DFT results

According to DFT-LDA, MgRh$_2$S$_4$ [#227] has a conduction-band effective mass of 0.39 m_0.